r2SCAN gives NbMoCN in P-6m2 a unit cell dimension a of 2.938 angstrom and a c lattice constant of 11.47 angstrom.
r2SCAN gives an antimony-for-germanium substitution ($\mathrm{Sb_{Ge}}$) (site 2 of 3) in Sn$_2$Ge$_3$ in C2/m (site fraction 1/18) a DOS near E$_F$ (about ±0.4 eV) of 0.171 states/eV per atom.
HSE06 predicts that VMo in Fd$\bar{3}$m has a calculated E$_{gap}$ of 0.00 eV.
PBEsol gives Ba$_4$Sn$_3$GeO$_{12}$ in P1 a hole effective mass (harmonic mean over directions) of 4.341 m_0.
HSEsol gives a neutral F vacancy in NaNiSO4F in C2/c (32-atom cell) (remark: not the ground state) a calculated E$_{LUMO}$ − E$_{HOMO}$ of 2.192 eV, a net μ$_{spin}$ per cell of 7 μB and a largest local magnetic moment (spin contribution) of 1.767 μB.
HSE06 predicts that CsAsH in C2/m has a V/N of 30.5 Å^3/atom.
r2SCAN+SOC gives a (10$\bar{1}$1) slab of PdAu$_2$ in R$\bar{3}$m (thickness t = 8.6 Å) a workfunction of 5.08 eV.
r2SCANh gives CuAgHgSiSe$_2$Te$_2$ in Aem2 a strong-absorption edge at α = 10 × 10⁴ cm⁻¹ of 2.100 eV, an optical reflectivity at a wavelength of 589 nm of 34.21 %, a real part of the complex refractive index at 589 nm of 3.754, a 589 nm extinction coefficient of 0.476, a real part of the complex refractive index at 193 nm of 2.041 and a 193 nm extinction coefficient of 1.810.
PBEsol predicts that a neutral tungsten-site vacancy ($\mathrm{V_{W}}$) (8-fold site) in Ta$_3$W$_2$Mo in Pm (36-atom supercell, elemental reference states) has an E$_{form}$ of 4.23 eV.
r2SCAN+D3(BJ)-ATM gives an arsenic-for-oxygen substitution ($\mathrm{As_{O}}$) (3-fold site) in sodalite-type tetracalcium trialuminate (site fraction 1/26) a net μ$_{spin}$ per cell of 1 μB and a largest local magnetic moment (spin contribution) of 0.409 μB.
LDA predicts that a freestanding sheet of H$_4$NI phase III (1-layer) has an electron affinity (EA) of 2.47 eV.
LDA gives a (100) slab of U$_2$Fe$_2$Sn in P4/mbm (thickness t = 7.2 Å) a DOS near E$_F$ (about ±0.2 eV) of 1.823 states/eV per atom, a spin polarization P close to the Fermi level of 20.17 % and a largest local magnetic moment (spin contribution) of 0.964 μB.
r2SCAN predicts that Ag$_2$MnCr$_2$S$_6$ in C2/m has a hole effective mass (harmonic mean over directions) of 1.666 m_0 and a largest local magnetic moment (spin contribution) of 3.219 μB.
rev-vdW-DF2 gives a neutral nickel-site vacancy ($\mathrm{V_{Ni}}$) in MoPtNi$_4$ in F$\bar{4}$3m (24-atom supercell, elemental reference states) (remark: doubtful: it includes the strain energy of another functional's geometry) an E$_{form}$ of 0.79 eV.
SevenNet-l3i5 (machine-learned potential) gives Ir$_2$InO$_6$ in P$\bar{3}$1m (remark: doubtful: the cell is unstable against strain in DFT) a shear modulus (VRH average) of 39.40 GPa, a Hill-averaged Young's modulus of 107.4 GPa, an elastic stiffness coefficient c$_{11}$ of 219.3 GPa, an elastic stiffness coefficient c$_{12}$ of 134.7 GPa, an elastic stiffness coefficient c$_{13}$ of 102.4 GPa and an elastic stiffness coefficient c$_{33}$ of 130.4 GPa.
HSE06 gives the (110) surface of Sc4ZrZn in P4/mmm (4.5 Å film) a workfunction of 3.00 eV.
r2SCAN+D3(BJ)+SOC predicts that the (110) surface of Ti2GeSi3 in Pmm2 (6.7 Å film) has a DOS near E$_F$ (about ±0.2 eV) of 0.549 states/eV per atom.
HSE06 gives hexagonal BaTiO3 in P63/mmc a calculated largest gap near E$_F$ of 3.316 eV and a calculated E$_{LUMO}$ − E$_{HOMO}$ of 3.316 eV. When BaTiO3 (tetragonal, P4mm) is measured, the band gap is 3.26 eV (298 K).
HSE06 predicts that Si substituting for Ge (site 1 of 2) in La8Ge5Sn in I-4 (1 in 10) has a substitution energy E$_{sub}$ of 0.46 eV.
r2SCAN+SOC predicts that a (010) slab of Hf$_3$Mo$_2$Pd in Cmmm (thickness t = 20.6 Å) (remark: doubtful: it includes the strain energy of another functional's geometry) has a surface formation energy of 2.64 J/m².
HSE03 predicts that Nb$_5$B$_2$As in Fmmm has a DOS near E$_F$ (about ±0.4 eV) of 0.237 states/eV per atom.
LDA gives Zn2HgS3 in Cmc21 an average electron effective mass of 0.10 m_0.
r2SCAN+rVV10 gives C substituting for P (6-fold site) in TiCo6P4 in P-6m2 (1 in 12) a DOS near E$_F$ (about ±0.4 eV) of 0.719 states/eV per atom.
MACE-MPA-0 (machine-learned potential) gives a neutral Cu interstitial in K4PbF6 in R-3c (44-atom cell, from the pure elements) (remark: doubtful: the cell, or its vacuum, may be too small for this result) an E$_{form}$ of 1.39 eV.